Calculated properties

Formula; System; Method; Remark; Result
polar orthorhombic (Pca21) ZrO2 with Be on 3.12% of the cation sites and compensating vacancies on 1.56% of the O sites; (001) film at -2% biaxial strain, one quasi-random Zr31BeO63 cell, uniform polarization reversal with the polar and spacer layers swapping roles; LDA; not checked against measurements; "energy barrier for polarization reversal 15.3 meV per formula unit; energy of the polarization-reversed state with respect to the starting state, for a fixed dopant arrangement -12.6 meV per formula unit; half of the polarisation reversal 2P_s along the c-axis 52.9 μC cm⁻²"
the reaction SiH3N(CH3)2* → SiH2N(CH3)2* + H* on Si-terminated CoSi2(111) precovered with 1.8 PF3 per nm²; 1.12 nm² cell; rev-vdW-DF2; "this method missed its lab check on clean surfaces' barriers; the clean surface was searched harder than the layer; the clean surface's value is doubtful"; change in transition-state energy from the clean surface, with both energies relative to the gas 0.16 eV
TS of the addition reaction WOF₄(g) + BCl₃(g) → W(BCl₂O)ClF₄(g); singlet reaction channel; ωB97X-D3(BJ); -; "B-Cl distance (breaking bond) 1.82 Å; Mayer bond order of the breaking B–Cl bond 1.05; incipient W–Cl bond distance 2.73 Å; MBO of the forming W–Cl bond 0.32; incipient B–O bond distance 2.25 Å; MBO of the forming B–O bond 0.17"
beta-gallium oxide; pair made of a missing oxygen atom and aluminum substituting for gallium, O site: 3-fold Ga coordination, mean distance 1.91 Å, Ga site: 6-fold O coordination, mean distance 2.00 Å, net moment 1 μB (q = +1) and 0 μB (q = 0), metastable geometry for q = 0; DD-r²SCAN; "one charge is never the lowest (negative U); the pair isn't bound at some charges"; "(+/0) donor level above the valence band 3.65 eV; (+/0) donor level below the conduction band 1.89 eV"
adsorbed CHOH on the iridium (211) surface already bearing 1.6 methylcyclopentadienyl groups per square nanometer; 1.82 nm² surface supercell; optB88-vdW//rev-vdW-DF2; "the same calculation in rev-vdW-DF2 missed its lab check on clean surfaces; the clean surface's cell may differ in width"; change in E_ads with respect to the pristine surface (positive = less strongly bound) -0.03 eV
bare a-Al₂O₃ surface; Cl atom (bonded to Al) of intact adsorbed AlCl3, adsorbed at an areal density of 0.90/nm²; r²SCAN+rVV10; "one small patch, and a learned potential made the glass; partly dissociated, with a bond stretched by over 18%; a bond of the surface opens"; "bonded Cl–Al distance 2.09 Å; vertical position with respect to the top non-H surface atom prior to adsorption 2.9 Å"
bond-breaking step HCHO* → HCO* + hydrogen adatom on rhodium (111) with a preadsorbed CH₂CHCH₂ density of 3.0 nm⁻²; 1.01 nm² surface supercell; r²SCAN+rVV10//rev-vdW-DF2; "the same calculation in rev-vdW-DF2 missed its lab check on clean surfaces' barriers; any barrier to entering the layer is left out; the slab's lower magnetic state isn't used"; saddle-point energy with respect to the gaseous reactant -1.34 eV
otherwise H-terminated Si(001)-(2×1); "reaction AsHC(CH3)3* → AsH2* + CH2C(CH3)2(g) (β-hydride elimination; the group's β H atom goes to the As atom that bore the alkyl) at the two atoms of one dimer (Si-AsHC(CH3)3 and Si-H), surface cell area 2.36 nm²"; HSE06-D3(BJ)//r²SCAN+rVV10; "not checked against measurements; a lower path may exist; a spin crossing wasn't calculated; a structure isn't fully relaxed; the saddle may be that of another motion"; "Ea 2.26 eV; reverse barrier from the adsorbed products 1.30 eV"
aqueous reaction of HF₂⁻ and NH₄⁺ with Si(NHSiH₃)(NH₂)₂-NHSiH₃ (a model cluster for Si3N4) that breaks the Si–N bond; 1 M pre-complexed etchant, +3 explicit H2O, associative route, alternative to the lowest route found; PBE0-D3(BJ)/SMD//B3LYP-D4; "this method missed its lab check; ωB97M-V's Si-N barriers are far below those from measured etch rates"; largest free energy barrier at 25 °C measured from the reactants or any preceding minimum 49.8 kJ/mol
hydroxylated monoclinic HfO₂(001) surface (7.6 bridging OH/nm²); "Cl atom (in AlCl2; bonded to Al, and to Hf of the surface; accepting an H bond from O) of reacted AlCl3 (split into AlCl2 (on Hf and O) and Cl (on Hf)), adsorbed at an areal density of 0.95/nm²"; PBEsol ΔSCF on r²SCAN+rVV10 geometries; "its lab check passed, but had no case like this; other products may be lower"; Cl 2p3/2 BE (vs. E_vac of the adsorbate-free surface, one-point calibration to experiment) 203.92 eV
a-In-Ga-O (cation ratio In:Ga = 1:1); "In atom (bonded to 6 O; 3.78 Å from the defect) at interstitial H (charge +1; as a hydroxyl; nearest metals In at 2.4 Å, Ga at 2.4 Å, Ga at 2.5 Å, In at 2.6 Å and In at 3.8 Å)"; LAK on r²SCAN geometries; "such values missed their lab check, which had only other elements; a learned potential made the glass"; C_Q(¹¹⁵In) -230 MHz
H-passivated Ge(110) slab, one H per top Ge atom, with 8.8 H per square nanometre adsorbed on it; surface unit cell of 1.36 nm²; r²SCAN+rVV10; a rebuilt layer, which a real surface needn't reach; "mean net atomic charge (Bader) before modification, surface Ge that gains 1 added H neighbours 0.10 e; Q_Bader (mean, after modification) of surface Ge bonded to 1 added H 0.41 e; initial mean bond distance to back-bonded Ge neighbours, intact bonds, for surface Ge that takes up 1 added H 2.443 Å; mean interatomic distance along intact Ge–Ge back bonds in the modified surface, for surface Ge binding 1 added H 2.423 Å"